At the ωB97M-V//r²SCAN+rVV10 level, the reaction Al* + 3 F* + H2(g) → AlHF2(g) + HF(g) at the added Al atom (originally bonded to 5 F) on α-AlF3(01-12) with one added AlF3 unit (1.92 nm² cell) (remark: r2SCAN+rVV10 missed its lab check on which materials etch) shows an overall reaction energy, normalized per atom removed of 4.83 eV.

At the rev-vdW-DF2//r²SCAN+rVV10 level, the etch reaction Ir(s) + Hacac(g) → Ir(acac)(g) + 0.5 H2(g) of Ir(s) (space group Fm-3m) (remark: only r2SCAN+rVV10 has a lab check's verdict) shows an overall reaction energy, normalized per atom removed of 5.53 eV.

At the RPBE//r²SCAN+rVV10 level, the etch reaction NiO(s) + 2 HCOOH(g) → Ni(HCOO)2(g) + H2O(g) of crystalline NiO (space group Fm-3m) (remark: only r2SCAN+rVV10 has a lab check's verdict; another spin state is close in energy) shows an overall reaction energy, normalized per atom removed of 0.43 eV.

At the ωB97M-V//r²SCAN+rVV10 level, the reaction Ga* + 3 F* + Hhfac(g) → Ga vacancy + GaF2(hfac)(g) + HF(g) at a top Ga atom (originally bonded to 5 F) on fivefold site of GaF3(01-12) (cell area 2.01 nm²) (remark: r2SCAN+rVV10 missed its lab check on which materials etch) shows an overall reaction energy, normalized per atom removed of 3.71 eV.

At the rev-vdW-DF2//r²SCAN+rVV10 level, the reaction Cu* + 2 Cl* + CH3OH(g) → Cu vacancy + CuCl(OCH3)(g) + HCl(g) at a top Cu atom (originally bonded to 4 Cl) on (001)-oriented CuCl2 surface (cell area 1.67 nm²) (remark: r2SCAN+rVV10 missed its lab check on which materials etch; a lower magnetic state may exist; its electronic state is in doubt) shows an overall reaction energy, normalized per atom removed of 3.28 eV.

At the ωB97M-V//r²SCAN+rVV10 level, the etch reaction 1/2 Al2O3(s) + 3 CH3COOH(g) → Al(CH3COO)3(g) + 1.5 H2O(g) of crystalline Al2O3 (space group R-3c) (remark: only r2SCAN+rVV10 has a lab check's verdict) shows an overall reaction energy, normalized per atom removed of 0.55 eV.

At the ωB97M-V//r²SCAN+rVV10 level, the reaction Zr* + 4 F* + 3 SiCl4(g) → Zr vacancy + ZrFCl3(g) + 3 SiFCl3(g) at a top Zr atom (originally bonded to 6 F) on β-ZrF4(-111) (1.80 nm² cell) (remark: r2SCAN+rVV10 missed its lab check on which materials etch) shows an overall reaction energy, normalized per atom removed of 1.84 eV.

At the ωB97M-V//r²SCAN+rVV10 level, the reaction Hf* + 4 F* + 2 Si(CH3)3(OCH3)(g) → Hf vacancy + HfF2(OCH3)2(g) + 2 SiF(CH3)3(g) at a top Hf atom (originally bonded to 6 F) on (100)-oriented HfF4 surface (cell area 1.52 nm²) (remark: r2SCAN+rVV10 missed its lab check on which materials etch) shows an overall reaction energy, normalized per atom removed of 3.40 eV.

According to r²SCAN+rVV10, the reaction Zr* + 4 F* + CH3OH(g) → Zr vacancy + ZrF3(OCH3)(g) + HF(g) at a top Zr atom (originally bonded to already come out onto the surface, 6.4 Å from its site, and has 6 F) on fluorine-terminated m-ZrO2(-111) with a F surface density of 18.0 nm⁻² (surface: rebuilt, cell area: 1.33 nm²) (remark: this method missed its lab check on which materials etch; the surface has many rebuilt forms, and lower ones may exist; the surface is metastable, as it has a lower form) has an overall reaction energy, normalized per atom removed of 2.91 eV.

According to ωB97M-V//r²SCAN+rVV10, the reaction Ga* + 3 F* + 2 Sn(acac)2(g) → Ga vacancy + GaF(acac)2(g) + 2 SnF(acac)(g) at a top Ga atom (originally bonded to 3 F and 2 O) on fluorinated β-Ga2O3(010), with 11.6 F per nm² (1.37 nm² cell) (remark: r2SCAN+rVV10 missed its lab check on which materials etch; the surface is metastable, as it has a lower form) has an overall reaction energy, normalized per atom removed of 3.43 eV.

According to r²SCAN+rVV10, the etch reaction HfF4(s) + 2 HBr(g) → HfF2Br2(g) + 2 HF(g) of crystalline HfF4 (space group C2/c) has an overall reaction energy, normalized per atom removed of 3.09 eV.

According to rev-vdW-DF2//r²SCAN+rVV10, the etch reaction CuI(s) + HNMe2(g) → Cu(NMe2)(g) + HI(g) of crystalline CuI (space group F-43m) (remark: only r2SCAN+rVV10 has a lab check's verdict) has an overall reaction energy, normalized per atom removed of 3.98 eV.